compound & symmetry & system & method & remark & result \\
\hline
unfunctionalized AlN(101̄0) & - & ordered monolayer of the sulfonic acid C10H5F17O3S (R-SO3H → RSO3* + H*, R = 1H,1H,2H,2H-perfluorodecyl, H* on a surface anion) & optB88-vdW on rev-vdW-DF2 geometries & not checked against measurements; a small difference, which magnifies errors & reaction energy per added molecule (on going from 2.16 to 2.59 per nm², negative if favourable) -6.2 eV; reaction energy per added molecule (on going from 2.59 to 3.24 per nm², negative if favourable) -6.6 eV \\
H transfer to the surface (SiH₃CH₃* → SiH₂CH₃* + H*) on the Si-terminated NiSi₂(111) slab with a preadsorbed Ni layer of 15.6 atoms nm⁻² & - & 1.15 nm² of surface per periodic cell & optB88-vdW//rev-vdW-DF2 & not checked against measurements & reaction energy (each species adsorbed separately) 0.03 eV \\
hydroxylated anatase-phase TiO₂ (001), terminal OH site density 4.7 per nm² & - & reaction O-H* + GaMe3 → O-GaMe2* + CH4 (first ligand exchange), cell cross-section 1.28 nm² parallel to the surface & ωB97M-V//r²SCAN+rVV10 & not checked against measurements & adsorption energy before reaction (negative if bound) -0.91 eV; reaction energy (from the separated reactants to the separated products) -1.50 eV; reaction energy (from the separated reactants to the separated products, at the best site found) -2.08 eV; reaction energy (from the separated reactants to the adsorbed products, before desorption) -1.72 eV; desorption energy of the gaseous product 0.22 eV \\
YAG (Y3Al5O12) & Ia-3d & Ag on Al's site, on the 16a site with 6 O neighbours at a mean 1.92 Å, with the pure elements as reservoirs & HSE06 & not checked against measurements & formation energy with Fermi level in mid gap 9.37 eV; most stable charge with Fermi level in mid gap -1 e; formation energy with Fermi level at valence band top (charge +2) 7.83 eV; formation energy with Fermi level at valence band top (charge +1) 8.59 eV; formation energy with Fermi level at valence band top (charge 0) 9.93 eV; formation energy with Fermi level at valence band top (charge -1) 12.51 eV \\
6-atom antimony cluster supported on monolayer HfS₂ in the 1T phase & - & lowest-energy geometry found, no chemical reaction with the support & PBEsol & the same calculation in r2SCAN+rVV10 missed its lab check & binding energy per atom against isolated adatoms (positive if bound) 1.64 eV; energy to detach one atom as an isolated adatom 1.51 eV; binding energy per atom against free atoms (positive if bound) 2.65 eV; energy to split into adsorbed clusters of 4 and 2 atoms 1.40 eV; energy to split into adsorbed clusters of 3 and 3 atoms 1.26 eV \\
otherwise clean GaAs(111)A 2×2 surface & - & reaction AsH2C(CH3)3(g) + Cl* → AsHC(CH3)3* + HCl(g) (exchange with a surface group; the molecule's H atom bonds to the surface group's Cl atom, and the rest of the molecule stays on the surface) at a surface Ga atom, H* on an As next to the site, 1.66 nm² cell & rev-vdW-DF2//r²SCAN+rVV10 & not checked against measurements & adsorption energy before reaction (negative if bound) -0.83 eV; reaction energy (from the separated reactants to the separated products) 0.78 eV; reaction energy (from the separated reactants to the adsorbed products, before desorption) 0.57 eV; desorption energy of the gaseous product 0.21 eV \\
a shorted capacitor of polar (Pca21) Hf0.5Zr0.5O2 (001) between W(110) electrodes & - & 8 cation planes thick, ordered alloy, bcc W strained to fit the film, single domain, polarization counted from cubic fluorite, with Sn in place of all the outermost cations at its top interface, polarized toward the top interface & PBEsol on r²SCAN+rVV10 geometries & not checked against measurements; an interface reacted & shift of the top interface's electron barrier from the stoichiometric interface's 0.43 eV \\
bare amorphous Al2O3 & - & etch step CF3I(g) → CF3 (on 1 O) + I (on 1 Al), with the surface's O-Al and O-Al formed, and O-Al parted (CF3I breaking its C-I bond), 1.11 nm² cell & RPBE//r²SCAN+rVV10 & not checked against measurements; one patch of a glass that a learned potential made & activation barrier (from the adsorbed state) 1.59 eV; transition-state energy (relative to the separated reactants) 1.53 eV; reverse barrier 2.35 eV \\
amorphous In-Ga mixed oxide with a molar In-to-Ga ratio of 3:1 & - & In atom (bonded to 4 O; 2.97 Å from the defect) at an O vacancy (charge +2; the missing O was bonded to 2 In and 1 Ga; nearest metals Ga at 2.0 Å, In at 2.5 Å, In at 3.0 Å, In at 3.2 Å and Ga at 3.4 Å) & LAK on r²SCAN geometries & such values missed their lab check, which had only other elements; a learned potential made the glass; includes a lasting rearrangement of the glass & quadrupole coupling C_Q of ¹¹⁵In -237 MHz \\
ordered Hf₀.₅Zr₀.₅O₂ & No. 7 & complex of an O monovacancy and a Ga-for-Hf substitution, at an O site coordinated by 2 Hf and 1 Zr (mean distance 2.11 Å), magnetic moment 1 μB in charge state +2 and 0 μB in charge state +1 & DD-r²SCAN & such values missed their lab check & effective phonon energy (charge +2, along the +2/+1 configuration coordinate) 28 meV; relaxation energy (charge +1, from the geometry of charge +2) 1.49 eV; Huang Rhys factor (charge +1, from the geometry of charge +2) 42; effective phonon energy (charge +1, along the +2/+1 configuration coordinate) 31 meV; emission width at 0 K (electron capture at charge +2) 0.56 eV \\
m-HfO₂(1̄11) surface with mixed hydroxylation, 2.3 bridging and 2.3 terminal OH per nm² & - & reaction O-Si(OEt)3* + H2O → O-Si(OH)(OEt)2* + EtOH (co-reactant's ligand exchange; following O-H* + Si(OEt)4 → O-Si(OEt)3* + EtOH; the grafted Si is bonded to two O of the surface), cell cross-section 1.31 nm² parallel to the surface & RPBE//r²SCAN+rVV10 & not checked against measurements; other bonds change too & reaction energy (from the separated reactants to the separated products) -0.17 eV; reaction energy (from the separated reactants to the adsorbed products, before desorption) 0.20 eV; desorption energy of the gaseous product -0.37 eV \\
amorphous In-Zn mixed oxide with a molar In-to-Zn ratio of 1:3 & - & In atom (bonded to 6 O at 2.10 to 2.52 Å), pristine, quenched model 5 & HSE06 on r²SCAN geometries & such values missed their lab check, which had only other elements; a learned potential made the glass & quadrupole coupling C_Q of ¹¹⁵In 122 MHz \\